## K2Sb2Al2O7 (P-3m1), +2.4% shear strain between [1-100] and [0001]
r2SCAN+D3(BJ)-ATM results
remark: without LO-TO splitting
ω_max(Γ): 1012 cm-1